Calculated properties

Compound	Case	Method	Remark	Result
a-SiOCN containing 11 at.% H (Si₄₀O₄₀N₁₈C₁₀H₁₄ cell)	reaction Si-O + CH3OH → Si-OCH3 + H-O of one molecule with one Si-O bond, attack on the Si of an SiO4 unit at one 1.63 Å bond chosen for a low saddle point, leaving O shared by 2 Si with a bridging angle of 156°	transition-state theory on r2SCAN+rVV10	not checked against measurements; the glass is a bond-switching model; no tunnelling or back reaction	log10(A/s⁻¹) at 25 °C (ZPE term included in A) 12.7; log10 of the rate constant in s⁻¹ from the pre-reaction complex at 400 °C 4.6; log10(r/s⁻¹) for the per-bond rate r at 400 °C and an equilibrium gas pressure of 1 bar 2.7; log10(A/s⁻¹) at 400 °C (ZPE term included in A) 11.7; log10 of the rate constant in s⁻¹ from the pre-reaction complex at 900 °C 7.3; log10(r/s⁻¹) for the per-bond rate r at 900 °C and an equilibrium gas pressure of 1 bar 3.3
amorphous GeS2	reaction S-S + HBr → S-Br + H-S of one molecule with one S-S bond, at one 2.06 Å bond picked as typical, with the attacked S bonded to 1 S and 1 Ge, and the leaving S to 1 S and 1 Ge at an angle of 102° to the bond	transition-state theory on r2SCAN+rVV10	not checked against measurements; a learned potential made the glass; the highest of 2 saddles; rough, as the saddle's unstable mode wasn't resolved; a higher saddle may lie on the way; no tunnelling or back reaction	log10(A/s⁻¹) at 25 °C (ZPE term included in A) 10.8; log10 of the rate constant in s⁻¹ from the pre-reaction complex at 400 °C -1.1; log10(r/s⁻¹) for the per-bond rate r at 400 °C and an equilibrium gas pressure of 1 bar -3.5; log10(A/s⁻¹) at 400 °C (ZPE term included in A) 10.9; log10 of the rate constant in s⁻¹ from the pre-reaction complex at 900 °C 4.1; log10(r/s⁻¹) for the per-bond rate r at 900 °C and an equilibrium gas pressure of 1 bar 0.4
vitreous SnO₂	reaction Sn-O + CH3OH → Sn-OCH3 + H-O of one molecule with one Sn-O bond, breaking one 2.09 Å bond picked to give a low-energy product, where the target Sn has 6 bonds to O and the outgoing O has 3 to Sn, the breaking one meeting the others at 106° and 124°	transition-state theory on r2SCAN+rVV10	not checked against measurements; a learned potential made the glass; other bonds change too; includes the molecule's move from another atom, where it may react more easily; a higher saddle may lie on the way; no tunnelling or back reaction	log10(A/s⁻¹) at 25 °C (ZPE term included in A) 12.7; log10(A/s⁻¹) at 400 °C (ZPE term included in A) 13.3; log10(A/s⁻¹) at 900 °C (ZPE term included in A) 13.5
amorphous InGaZnO4	reaction Zn-O + H2 → Zn-H + H-O of one molecule with one Zn-O bond, at one 1.99 Å bond picked as typical, with the attacked Zn bonded to 4 O, and the leaving O to 3 Zn and 1 In at angles of 107°, 108° and 126° to the bond	transition-state theory on r2SCAN+rVV10	not checked against measurements; a learned potential made the glass; other bonds change too; reducing the cations instead may be far more favourable; no tunnelling or back reaction	log10(A/s⁻¹) at 25 °C (ZPE term included in A) 14.0; log10(A/s⁻¹) at 400 °C (ZPE term included in A) 13.4; log10(A/s⁻¹) at 900 °C (ZPE term included in A) 13.2
amorphous Si₂₈B₆P₄O₇₅ (BPSG, 3 B : 2 P : 14 Si)	reaction B-O + HBr → B-Br + H-O of one molecule with one B-O bond, one site chosen for a low-lying TS, bond length 1.37 Å, attacked B neighbors: 3 O, leaving O neighbors: 1 B + 1 Si, B–O–Si angle: 118°	transition-state theory on r2SCAN+rVV10	not checked against measurements; the glass is a bond-switching model; the attacked bond doesn't fully break; no tunnelling or back reaction	log10(A/s⁻¹) at 25 °C (ZPE term included in A) 11.6; log10 of the rate constant in s⁻¹ from the pre-reaction complex at 400 °C 3.7; log10(r/s⁻¹) for the per-bond rate r at 400 °C and an equilibrium gas pressure of 1 bar 0.0; log10(A/s⁻¹) at 400 °C (ZPE term included in A) 11.6; log10 of the rate constant in s⁻¹ from the pre-reaction complex at 900 °C 7.1; log10(r/s⁻¹) for the per-bond rate r at 900 °C and an equilibrium gas pressure of 1 bar 2.3
silicon-rich hydrogenated amorphous silicon nitride (SiN:H) with 13% H (modelled as Si52N56H16)	reaction Si-Si + NH3 → Si-NH2 + H-Si of one molecule with one Si-Si bond, at one 2.43 Å bond picked for a low transition state, with the attacked Si bonded to 3 N and 1 Si, and the leaving Si to 1 H, 2 N and 1 Si at angles of 106°, 110° and 117° to the bond	transition-state theory on r2SCAN+rVV10	not checked against measurements; the glass is a bond-switching model; other bonds change too; the highest of 2 saddles; leaves out any barrier to the bond's final parting; a higher saddle may lie on the way; no tunnelling or back reaction	log10(A/s⁻¹) at 900 °C (ZPE term included in A) 12.9
vitreous As₂Se₃	reaction As-As + H2 → As-H + H-As of one molecule with one As-As bond, at one typical 2.54 Å bond, attacked As bonded to 2 Se and 1 As, leaving As bonded to 2 Se and 1 As at 86° and 96° to the bond	transition-state theory on r2SCAN+rVV10	not checked against measurements; a learned potential made the glass; no tunnelling or back reaction	log10(A/s⁻¹) at 25 °C (ZPE term included in A) 12.9; log10 of the rate constant in s⁻¹ from the pre-reaction complex at 400 °C 0.1; log10(r/s⁻¹) for the per-bond rate r at 400 °C and an equilibrium gas pressure of 1 bar -6.5; log10(A/s⁻¹) at 400 °C (ZPE term included in A) 12.2; log10 of the rate constant in s⁻¹ from the pre-reaction complex at 900 °C 4.9; log10(r/s⁻¹) for the per-bond rate r at 900 °C and an equilibrium gas pressure of 1 bar -0.8
amorphous SiC:H with a hydrogen content of 42 at.% (simulation cell Si₄₀C₄₄H₆₀)	reaction Si-Si + CH3OH → Si-OCH3 + H-Si of one molecule with one Si-Si bond, 2.4 Å bond (chosen for low TS and low product), Si attacked with 3 C and 1 Si neighbours, leaving Si with 3 C and 1 Si neighbours at 96°, 101° and 118° to the bond	transition-state theory on r2SCAN+rVV10	not checked against measurements; the glass is a bond-switching model; no tunnelling or back reaction	log10(A/s⁻¹) at 25 °C (ZPE term included in A) 14.6; log10 of the rate constant in s⁻¹ from the pre-reaction complex at 400 °C 0.6; log10(r/s⁻¹) for the per-bond rate r at 400 °C and an equilibrium gas pressure of 1 bar -4.1; log10(A/s⁻¹) at 400 °C (ZPE term included in A) 13.2; log10 of the rate constant in s⁻¹ from the pre-reaction complex at 900 °C 5.5; log10(r/s⁻¹) for the per-bond rate r at 900 °C and an equilibrium gas pressure of 1 bar -0.2
hydrogen-free a-SiOC containing 9 at.% carbon (Si₄₂C₁₀O₆₄ cell)	reaction Si-O + HBr → Si-Br + H-O of one molecule with one Si-O bond, attack on Si bonded to 4 O, cleaving one typical 1.63 Å bond to O that bridges 2 Si at 134°	transition-state theory on r2SCAN+rVV10	not checked against measurements; the glass is a bond-switching model; the attacked bond doesn't fully break; no tunnelling or back reaction	log10(A/s⁻¹) at 900 °C (ZPE term included in A) 11.4
a-SiCN:H with 21 at.% H (modeled as Si₄₆N₃₂C₂₆H₂₈)	reaction Si-N + H2 → Si-H + H-N of one molecule with one Si-N bond, N bound to 3 Si is displaced from Si with 2 N and 2 C ligands, at a single representative 1.74 Å bond forming Si–N–Si angles of 90° and 129°	transition-state theory on r2SCAN+rVV10	not checked against measurements; the glass is a bond-switching model; other bonds change too; the highest of 2 saddles; the attacked bond doesn't fully break; no tunnelling or back reaction	log10(A/s⁻¹) at 25 °C (ZPE term included in A) 12.9; log10(A/s⁻¹) at 400 °C (ZPE term included in A) 12.7; log10(A/s⁻¹) at 900 °C (ZPE term included in A) 12.5
amorphous GeSe	reaction Ge-Se + H2 → Ge-H + H-Se of one molecule with one Ge-Se bond, at one 2.48 Å bond picked for a low transition state, with the attacked Ge bonded to 2 Se and 2 Ge, and the leaving Se to 2 Ge at an angle of 86° to the bond	transition-state theory on r2SCAN+rVV10	not checked against measurements; a learned potential made the glass; no tunnelling or back reaction	log10(A/s⁻¹) at 25 °C (ZPE term included in A) 12.4; log10 of the rate constant in s⁻¹ from the pre-reaction complex at 400 °C 5.3; log10(r/s⁻¹) for the per-bond rate r at 400 °C and an equilibrium gas pressure of 1 bar -0.4; log10(A/s⁻¹) at 400 °C (ZPE term included in A) 12.1; log10 of the rate constant in s⁻¹ from the pre-reaction complex at 900 °C 8.1; log10(r/s⁻¹) for the per-bond rate r at 900 °C and an equilibrium gas pressure of 1 bar 2.8
vitreous Al₂SiO₅	reaction Al-O + HBr → Al-Br + H-O of one molecule with one Al-O bond, representative scissile bond of 1.81 Å, attacked Al center 4-fold coordinated by O, departing O 3-fold by Al, angled 110° and 115° from that bond	transition-state theory on r2SCAN+rVV10	not checked against measurements; a learned potential made the glass; other bonds change too; the attacked bond doesn't fully break; no tunnelling or back reaction	log10(A/s⁻¹) at 25 °C (ZPE term included in A) 13.4; log10(A/s⁻¹) at 400 °C (ZPE term included in A) 12.9; log10(A/s⁻¹) at 900 °C (ZPE term included in A) 12.7
ordinary-density a-SiO₂ constructed with a bond-switching algorithm	reaction Si-O + HBr → Si-Br + H-O of one molecule with one Si-O bond, attack on Si bonded to 4 O, cleaving one typical 1.6 Å bond to O that bridges 2 Si at 155°	transition-state theory on r2SCAN+rVV10	not checked against measurements; the glass is a bond-switching model; the attacked bond doesn't fully break; no tunnelling or back reaction	log10(A/s⁻¹) at 25 °C (ZPE term included in A) 11.1; log10 of the rate constant in s⁻¹ from the pre-reaction complex at 400 °C 1.1; log10(r/s⁻¹) for the per-bond rate r at 400 °C and an equilibrium gas pressure of 1 bar -10.0; log10(A/s⁻¹) at 400 °C (ZPE term included in A) 11.7; log10 of the rate constant in s⁻¹ from the pre-reaction complex at 900 °C 5.8; log10(r/s⁻¹) for the per-bond rate r at 900 °C and an equilibrium gas pressure of 1 bar -3.6
vitreous Na₂Si₂O₅	reaction Na-O + NH3 → Na-NH2 + H-O of one molecule with one Na-O bond, one representative site: d(Na–O) = 2.33 Å, attacked Na neighbors 5 O, leaving O neighbors 1 Si + 3 Na, ∠Na–O–X = 94°, 101°, 113° from this bond	transition-state theory on r2SCAN+rVV10	not checked against measurements; a learned potential made the glass; other bonds change too; the attacked bond doesn't fully break; no tunnelling or back reaction	log10(A/s⁻¹) at 25 °C (ZPE term included in A) 14.4; log10(A/s⁻¹) at 400 °C (ZPE term included in A) 13.8; log10(A/s⁻¹) at 900 °C (ZPE term included in A) 13.7
vitreous Y₂Si₂O₇	reaction Si-O + NH3 → Si-NH2 + H-O of one molecule with one Si-O bond, scission of one typical 1.64 Å bond, first shell of attacked Si: 4 O, of departing O: 1 Si + 2 Y, O-centered angles involving this bond 121° and 128°	transition-state theory on r2SCAN+rVV10	not checked against measurements; a learned potential made the glass; other bonds change too; the highest of 4 saddles; the H passes by way of another atom; includes the molecule's move from another atom, where it may react more easily; rough, as the saddle's unstable mode wasn't resolved; a higher saddle may lie on the way; no tunnelling or back reaction	log10(A/s⁻¹) at 25 °C (ZPE term included in A) 13.0; log10(A/s⁻¹) at 400 °C (ZPE term included in A) 12.6; log10(A/s⁻¹) at 900 °C (ZPE term included in A) 12.4
amorphous SiO2 with one OH group to six Si (modelled as Si36O75H6)	reaction Si-O + HBr → Si-Br + H-O of one molecule with one Si-O bond, at one 1.59 Å bond picked as typical, with the attacked Si bonded to 4 O, and the leaving O to 2 Si at an angle of 172° to the bond	transition-state theory on r2SCAN+rVV10	not checked against measurements; the glass is a bond-switching model; rough, as the saddle's unstable mode wasn't resolved; the attacked bond doesn't fully break; no tunnelling or back reaction	log10(A/s⁻¹) at 900 °C (ZPE term included in A) 11.9